Simulation summary

With r2SCAN+SOC, we obtain for NaBr<sub>3</sub> [P-1, No. 2] an enthalpy of formation of -1.01 eV/atom.